First-principles data

According to DFT-PBEsol, Au1 Cu3 O2 (space group R-3m, no. 166) has a lattice parameter a of 5.770 Å, a cell length c of 8.489 Å, a density of 8.540 g cm⁻³, an average distance from each atom to its closest neighbor of 1.872 Å and a minimum distance between any two atoms of 1.835 Å.

At the HSE06@PBE level, K2NaTaNb2O9 (space group Pm) shows a calculated energy gap of 3.92 eV.

At the rVV10 level, Cr2 Ge1 Se6 Si1 (space group R3, no. 146) shows a maximum local spin moment of 2.841 Bohr magnetons.

According to DFT-PBEsol, Ge2 Pd6 Si1 (space group P-6, no. 174) has an electronic density of states near the Fermi level (within about 0.4 eV) of 0.226 states/eV per atom, a Voigt–Reuss–Hill shear modulus of 44.82 GPa, a VRH-averaged elastic modulus E of 124.1 GPa, a highest Gamma-point phonon wavenumber of the calculated cell of 324.6 cm-1 and a ΔE_mix vs. P-62m Pd2Si and P-62m Pd2Ge of 6.002 meV per atom.

At the r2SCAN+D3(BJ) level, the (110) face of rock salt ZnO (film thickness 10.7 Å) shows a calculated minimum direct band gap of 0.379 eV. In experiments on bulk ZnO (P63mc), the band gap is 3.3 eV (298 K).

According to DFT-PBE, the (010) surface of TaW (space group Cmmm) (9.2 Å film) has an average distance from each atom to its closest neighbor of 2.744 Å, a z_max − z_min of the slab's atomic positions of 6.956 Å and a minimum distance between any two atoms of 2.690 Å.

At the optB86b-vdW level, an arsenic-for-tin substitution in ordered Sn0.125Ge0.875 (space group Cm, no. 8) (substituted fraction x = 1/4) shows a calculated ε(lowest unoccupied) − ε(highest occupied) of 0.000 eV.

At the MACE-MPA-0 (machine-learned potential) level, ordered Na1.75Li0.25Se (space group P-43m, no. 215) shows an E_f of -1.09 eV/atom.